Calculated properties

* SnS2 (tin sulfide) (I-42d, tetragonal), neutral S vacancy defect, 30-atom simulation cell, Sn-rich chemical potentials: AM05 (remark: doubtful: it includes the strain energy of another functional's geometry) formation energy 0.61 eV